Calculated properties

With HSE06-D3(BJ)//r²SCAN+rVV10, we obtain for the ligand transfer F* + GeCl4 → Cl* + GeFCl3, which hands Cl to a top Si atom (originally bonded to 3 N and 1 F) on β-Si3N4(0001) slab whose surface carries 6.0 F atoms and 6.0 NH species per nm² (1.50 nm² cell) (remark: r2SCAN+rVV10 missed its lab check on barriers) an activation barrier (from the adsorbed state) of 2.58 eV, a transition-state energy (relative to the separated reactants) of 2.10 eV, a reverse barrier (from the adsorbed products) of 1.96 eV and an overall barrier (largest rise from any state to a later one, desorption included) of 2.58 eV.
Calculations on the ligand transfer F* + Ga(NMe2)3 → NMe2* + GaF(NMe2)2, which hands NMe2 to a top Li atom (originally bonded to 5 F) on LiF(100) (1.18 nm² cell) with r²SCAN+rVV10 (remark: this method missed its lab check on barriers; a lower path may exist; no saddle was found; the product has a lower form) yield an activation barrier (from the adsorbed state) of 4.29 eV.
Calculations on the etch step SF4(g) → 2 F (each on 1 In) + SF2 (on 1 P) (SF4 breaking its S-F bond) on pristine InP(110) surface (1.47 nm² cell) with ωB97M-V//r²SCAN+rVV10 (remark: not checked against measurements; the saddle may be that of another motion) yield an activation barrier (from the start of the path) of 0.16 eV, a transition-state energy (relative to the separated reactants) of -0.41 eV and a reverse barrier of 1.04 eV.
Calculations on the etch step (*Ge)(*GeH)2Ge(NH2) + HCl(g) → (*Ge)(*GeH)GeCl(NH2) + *GeH2 (HCl breaking the Ge-Ge chain bond) on slab of Ge(110) whose top-layer atoms are each capped with one H (1.36 nm² cell) with r²SCAN+rVV10 (remark: this method missed its lab check on barriers; a higher saddle may lie on the way; a proton is already shared or passed in the adsorbed state) yield an activation barrier (from the adsorbed state) of 2.01 eV.
Calculations on the etch step (*Si)2CH2 + H(g) → (*Si)CH3 + *Si• (H• breaking the C-Si back bond, from the C side; once the site has reacted with 1 H2) on 4H-SiC(000-1), with one H on each top C atom (0.98 nm² cell) with RPBE//r²SCAN+rVV10 (remark: r2SCAN+rVV10 missed its lab check on barriers; a lower path may exist; for an etchant aimed at that atom, though a free one may go elsewhere; on the hexagonally stacked one of this polytype's two terraces; semilocal DFT tends to lower or remove radicals' barriers) yield an activation barrier (from the adsorbed state) of 0.27 eV, a transition-state energy (relative to the separated reactants) of 0.34 eV, a reverse barrier of 2.02 eV and an overall barrier (largest rise from any state to a later one) of 0.34 eV.
With HSE06-D3(BJ)//r²SCAN+rVV10 with a ωB97M-V cluster correction, we obtain for the etch step (*O)SiF3 + F(g) → *O• + SiF4(g) (F• breaking the last Si-O back bond, from the Si side; once the site has reacted with 1 HF) on α-quartz SiO2(0001) carrying 9.7 F per nm² (1.44 nm² cell) (remark: r2SCAN+rVV10 missed its lab check on barriers; semilocal DFT tends to lower or remove radicals' barriers) an activation barrier (from the adsorbed state) of 0.51 eV, a transition-state energy (relative to the separated reactants) of 0.49 eV, a reverse barrier (from the adsorbed products) of 1.39 eV and an overall barrier (largest rise from any state to a later one, desorption included) of 0.51 eV.
With RPBE//r²SCAN+rVV10, we obtain for the reaction SiCl3* → SiCl2* + Cl* (further dissociation; following Si2Cl6 → SiCl3* + SiCl3*; the grafted Si is bonded to one O of the surface; SiCl3 = trichlorosilyl) on adsorbate-free anatase TiO2(101) (1.16 nm² cell) (remark: not checked against measurements; other bonds change too) an activation barrier (from the start of the path) of 1.83 eV and a reverse barrier of 1.08 eV.
With rev-vdW-DF2//r²SCAN+rVV10, we obtain for the ligand transfer F* + TiCl4 → Cl* + TiFCl3, which hands Cl to a top Hf atom (originally bonded to 5 F and 3 O; already with 2 Cl in place of as many F; already 2.8 Å from its original site) on fluorinated monoclinic HfO2(-111), with 18.3 F per nm² (1.31 nm² cell) (remark: r2SCAN+rVV10 missed its lab check on barriers; a higher saddle may lie on the way; a ligand has nearly transferred in the adsorbed state; a lower path may exist; the barrier may be largely the molecule's release from another site; the starting surface has a lower form; the surface is metastable, as it has a lower form) an activation barrier (from the adsorbed state) of 1.40 eV.
With rev-vdW-DF2//r²SCAN+rVV10, we obtain for the reaction CH3* + H* → CH4(g) (recombinative desorption) at two top atoms that face each other across a trough (Ge-CH3 and Ge-H) on otherwise H-covered Si(110) (1.25 nm² cell) (remark: r2SCAN+rVV10 missed its lab check on barriers; a state with two lone dangling bonds may have a lower, spin-polarized form) an activation barrier (from the start of the path) of 2.17 eV and a reverse barrier (from the adsorbed products) of 1.04 eV.
Calculations on the ligand transfer F* + Al(CH3)3 → CH3* + AlF(CH3)2, which hands CH3 to a top Zr atom (originally bonded to 6 F) on β-ZrF4(-111) (1.80 nm² cell) with rev-vdW-DF2//r²SCAN+rVV10 (remark: r2SCAN+rVV10 missed its lab check on barriers; a higher saddle may lie on the way; a lower path may exist) yield an activation barrier (from the adsorbed state) of 0.32 eV, a transition-state energy (relative to the separated reactants) of -0.31 eV and a reverse barrier (from the adsorbed products) of 0.56 eV.
With rev-vdW-DF2//r²SCAN+rVV10, we obtain for the reaction AsH2C(CH3)3(g) → AsHC(CH3)3* + H* (dissociative adsorption) at two top atoms that face each other across a trough (bare Si and bare Si) on otherwise H-passivated Si(110) surface (1.25 nm² cell) (remark: r2SCAN+rVV10 missed its lab check on barriers) an activation barrier (from the start of the path) of 0.21 eV, a transition-state energy (relative to the separated reactants) of -0.80 eV and a reverse barrier of 1.83 eV.
Calculations on the reaction InMe3 → InMe2* + Me* (dissociative adsorption) on W(110) with a 0.5 ML p(2×1) O overlayer in threefold hollow sites (1.13 nm² cell) with RPBE//r²SCAN+rVV10 (remark: r2SCAN+rVV10 missed its lab check on barriers; a barrierless path may exist) yield an activation barrier (from the adsorbed state) of 0.10 eV, a transition-state energy (relative to the separated reactants) of 0.54 eV, a reverse barrier of 0.63 eV and an overall barrier (largest rise from any state to a later one) of 0.54 eV.
With ωB97M-V//r²SCAN+rVV10, we obtain for the etch step *GaBr + HBr(g) → *GaBr-Br + H (on 1 P), where Br is shared with Ga (HBr splitting its H-Br bond; once the site has reacted with 1 HBr) on pristine GaP(110) surface (1.25 nm² cell) (remark: not checked against measurements; a barrierless path may exist; a higher saddle may lie on the way; the saddle covers only a later part of the step) an activation barrier (from the start of the path) of 1.03 eV and a transition-state energy (relative to the separated reactants) of -0.74 eV.
With rev-vdW-DF2//r²SCAN+rVV10, we obtain for the reaction N-AlMeCl* + NH2 → N-AlMe(NH2)* + Cl (ligand's substitution by a radical; following N-H* + AlMe2Cl → N-AlMeCl* + CH4; the grafted Al is bonded to one N and one NH2 of the surface) on AlN(10-10) surface with one NH2 bonded to each topmost Al atom and one H to each topmost N atom (0.93 nm² cell) (remark: not checked against measurements) an activation barrier (from the adsorbed state) of 0.39 eV, a transition-state energy (relative to the separated reactants) of 0.18 eV, a reverse barrier (from the adsorbed products) of 0.97 eV and an overall barrier (largest rise from any state to a later one, desorption included) of 1.50 eV.
Calculations on the reaction Zr-O + H2 → Zr-H + H-O of one molecule with one Zr-O bond in a-Zr2Al2O7 (at one 2 Å bond picked for a low product, with the attacked Zr bonded to 6 O, and the leaving O to 3 Zr at angles of 103° and 126° to the bond) with r²SCAN on r²SCAN+rVV10 geometries (remark: barely checked against measurements; a learned potential made the glass; other bonds change too; probably about 0.2 eV too low, to judge by coupled cluster on molecules; the search is unsure in glasses with a metal; includes the molecule's move from another atom, where it may react more easily; the attacked bond doesn't fully break) yield an activation barrier (from the molecule's lowest state beside the bond) of 0.60 eV.
With rev-vdW-DF2//r²SCAN+rVV10, we obtain for the etch step *Ga + *NH2 + HBr(g) → *Ga-Br + NH3(g) (HBr turning NH2 into NH3) on GaN(0001), with NH2 on three in four of the top Ga atoms and NH3 on the rest (1.05 nm² cell) (remark: not checked against measurements; a higher saddle may lie on the way; the polar slab has an unscreened field; the saddle covers only a later part of the step; the saddle may be that of another motion) an activation barrier (from the start of the path) of 1.07 eV and a transition-state energy (relative to the separated reactants) of 0.13 eV.
Calculations on the etch step *AsH + HCl(g) → Cl (on 1 Ga) + *AsH-H (HCl splitting its H-Cl bond; once the site has reacted with 1 HCl) on clean GaAs(110) (1.35 nm² cell) with HSE06-D3(BJ)//r²SCAN+rVV10 (remark: not checked against measurements; a barrierless path may exist) yield an activation barrier (from the adsorbed state) of 0.91 eV, a transition-state energy (relative to the separated reactants) of 0.16 eV and a reverse barrier of 0.61 eV.
With r²SCAN on r²SCAN+rVV10 geometries, we obtain for the reaction Ga-O + CH3OH → Ga-OCH3 + H-O of one molecule with one Ga-O bond in amorphous InGaZnO4 (at the bond with the lowest transition state found) (remark: barely checked against measurements; a learned potential made the glass; probably about 0.2 eV too low, to judge by coupled cluster on molecules; the search is unsure in glasses with a metal; the molecule may have easier ways to react; includes the molecule's move from another atom, where it may react more easily) an activation barrier (from the molecule's lowest state beside the bond) of 0.21 eV.
Calculations on the reaction O-HfCl3* + H2O → O-HfCl2(OH)* + HCl (co-reactant's ligand exchange; following O-H* + HfCl4 → O-HfCl3* + HCl; the grafted Hf is bonded to two O and one OH of the surface) on amorphous Ta2O5 with a surface OH concentration of 4.7 per nm² (1.27 nm² cell) with ωB97M-V//r²SCAN+rVV10 (remark: r2SCAN+rVV10 missed its lab check on barriers; a lower path may exist; one patch of a glass that a learned potential made; other bonds change too; the barrier may be largely the molecule's release from another site) yield an activation barrier (largest rise from a minimum to a saddle) of 1.03 eV and a transition-state energy (relative to the separated reactants) of 0.07 eV.
Calculations on the etch step *Ga + *OH + HI(g) → *Ga-I + H2O(g) (HI turning OH into H2O) on β-Ga2O3(010) covered by 5.8 terminal OH and 5.8 bridging OH groups per nm² (1.37 nm² cell) with r²SCAN+rVV10 (remark: not checked against measurements; a barrierless path may exist; a higher saddle may lie on the way; the saddle covers only a later part of the step) yield an activation barrier (from the start of the path) of 0.24 eV and a transition-state energy (relative to the separated reactants) of -1.00 eV.
With rev-vdW-DF2//r²SCAN+rVV10, we obtain for the ligand transfer O* + PF5 → O-PF4* + F*, which hands F to a top Mg atom (originally bonded to 5 O) on pristine MgO(100) surface (1.41 nm² cell) (remark: not checked against measurements; a higher saddle may lie on the way; a lower path may exist; the saddle covers only part of the step; the saddle may be that of another motion) an activation barrier (from the adsorbed state) of 2.27 eV and a transition-state energy (relative to the separated reactants) of -0.20 eV.
Calculations on the reaction Se-Se + H2 → Se-H + H-Se of one molecule with one Se-Se bond in amorphous As2Se3 (at the bond with the lowest transition state found) with rev-vdW-DF2 on r²SCAN+rVV10 geometries (remark: barely checked against measurements; a learned potential made the glass; probably about 0.2 eV too low, to judge by coupled cluster on molecules) yield an activation barrier (from the molecule's lowest state beside the bond) of 1.14 eV.
Calculations on the ligand transfer F* + SiCl3(CH3) → Cl* + SiFCl2(CH3), which hands Cl to a top In atom (originally bonded to 6 F) on (01-12) surface of InF3 (1.17 nm² cell) with r²SCAN+rVV10 (remark: this method missed its lab check on barriers) yield an activation barrier (from the adsorbed state) of 0.35 eV, a transition-state energy (relative to the separated reactants) of -0.22 eV and a reverse barrier (from the adsorbed products) of 0.94 eV.
Calculations on the reaction OH* + N2H4 → NHNH2* + H2O (surface group's replacement) on hydroxylated C-type (bixbyite) Y2O3(111) with 3.1 bridging OH per nm² (1.94 nm² cell) with rev-vdW-DF2//r²SCAN+rVV10 (remark: not checked against measurements; a higher saddle may lie on the way; the saddle covers only part of the step; the saddle may be that of another motion) yield an activation barrier (from the adsorbed state) of 0.87 eV, a transition-state energy (relative to the separated reactants) of -0.32 eV, a reverse barrier (from an intermediate) of 0.40 eV and an overall barrier (largest rise from any state to a later one, desorption included) of 1.53 eV.
Calculations on the reaction AsH3(g) + CH3* → AsH2* + CH4(g) (exchange with a surface group; the molecule's H atom bonds to the surface group's C atom, and the rest of the molecule stays on the surface) at a surface Al atom on otherwise clean AlAs(110) (a neighbouring As bears H, 1.36 nm² cell) with rev-vdW-DF2//r²SCAN+rVV10 (remark: not checked against measurements) yield an activation barrier (from the adsorbed state) of 0.89 eV, a transition-state energy (relative to the separated reactants) of 0.15 eV and a reverse barrier (from the adsorbed products) of 1.08 eV.
With HSE06-D3(BJ)//r²SCAN+rVV10, we obtain for the ligand transfer F* + TiCl4 → Cl* + TiFCl3, which hands Cl to a top Hf atom (originally bonded to 6 F; already with 1 Cl in place of as many F) on (100) surface of HfF4 (1.52 nm² cell) (remark: r2SCAN+rVV10 missed its lab check on barriers; a lower path may exist; the barrier may be largely the molecule's release from another site) an activation barrier (from the adsorbed state) of 1.06 eV, a transition-state energy (relative to the separated reactants) of 0.22 eV and a reverse barrier (from the adsorbed products) of 0.61 eV.
With RPBE//r²SCAN+rVV10, we obtain for the reaction Ga(C2H5)3(g) + H* → Ga(C2H5)2* + C2H6(g) (exchange with a surface group; the molecule's C atom bonds to the surface group's H atom, and the rest of the molecule stays on the surface) at a surface In atom on hydrogen-covered InN(0001) (H on three top atoms in four, 1.30 nm² cell) (remark: not checked against measurements) an activation barrier (from the adsorbed state) of 1.18 eV, a transition-state energy (relative to the separated reactants) of 1.24 eV, a reverse barrier (from the adsorbed products) of 2.18 eV and an overall barrier (largest rise from any state to a later one, desorption included) of 1.24 eV.
With r²SCAN+rVV10, we obtain for the ligand transfer F* + TiCl4 → Cl* + TiFCl3, which hands Cl to a top La atom (originally bonded to 9 F; already with 2 Cl in place of as many F) on (0001) surface of LaF3 (1.33 nm² cell) (remark: this method missed its lab check on barriers; a higher saddle may lie on the way; other bonds change too) an activation barrier (from the adsorbed state) of 0.32 eV, a transition-state energy (relative to the separated reactants) of -0.94 eV, a reverse barrier (from the adsorbed products) of 0.70 eV and an overall barrier (largest rise from any state to a later one, desorption included) of 1.38 eV.
With RPBE//r²SCAN+rVV10, we obtain for the reaction Si3H8(g) → SiH(SiH3)2* + H* (dissociative adsorption; SiH(SiH3)2 goes to the Sn atom and H to the Ge atom) at the two atoms of one dimer (bare Ge and bare Sn) on clean Ge(001) 2×1 (2.56 nm² cell) (remark: r2SCAN+rVV10 missed its lab check on barriers; a lower path may exist; the saddle covers only part of the step) an activation barrier (from the adsorbed state) of 0.47 eV and a transition-state energy (relative to the separated reactants) of 0.74 eV.
Calculations on the reaction Si-O + NH3 → Si-NH2 + H-O of one molecule with one Si-O bond in amorphous Y2Si2O7 (at one 1.64 Å bond picked as typical, with the attacked Si bonded to 4 O, and the leaving O to 1 Si and 2 Y at angles of 121° and 128° to the bond) with rev-vdW-DF2 on r²SCAN+rVV10 geometries (remark: barely checked against measurements; a learned potential made the glass; other bonds change too; probably about 0.2 eV too low, to judge by coupled cluster on molecules; the search is unsure in glasses with a metal; the highest of 4 saddles; the H passes by way of another atom; includes the molecule's move from another atom, where it may react more easily; a higher saddle may lie on the way) yield an activation barrier (from the molecule's lowest state beside the bond) of 2.21 eV.
With r²SCAN+rVV10, we obtain for the reaction Si-O + H2 → Si-H + H-O of one molecule with one Si-O bond in a-Zn2SiO4 (at one 1.6 Å bond picked for a low transition state, with the attacked Si bonded to 4 O, and the leaving O to 1 Si and 1 Zn at an angle of 109° to the bond) (remark: barely checked against measurements; a learned potential made the glass; probably about 0.2 eV too low, to judge by coupled cluster on molecules; the search is unsure in glasses with a metal; reducing the cations instead may be far more favourable; the highest of 2 saddles; includes the molecule's move from another atom, where it may react more easily; a higher saddle may lie on the way) an activation barrier (from the molecule's lowest state beside the bond) of 1.19 eV.
Calculations on the etch step *NiCl + *Cl → NiCl2(g) (the Ni is an adatom, and takes Cl from the terrace) on Ni(111) with 1.2 Cl per nm² on its terrace (0.83 nm² cell) with rev-vdW-DF2//r²SCAN+rVV10 (remark: not checked against measurements; a higher saddle may lie on the way) yield an activation barrier of 0.15 eV and a reverse barrier (from the adsorbed products) of 0.30 eV.